DFT results

a 2-atom Fe cluster on Si(111), with one CH3 on each top Si atom, lowest heaped or upright form | r2SCAN+rVV10 (remark: an atom lies within the surface; the lowest form lies wholly beneath the top layer) | shortest Fe-Fe distance within the cluster: 2.37 Å | shortest distance to a surface H atom: 2.21 Å | net Hirshfeld spin moment on the cluster: 3.9 μB | adhesion energy against the free cluster frozen in this shape (positive if bound): 3.54 eV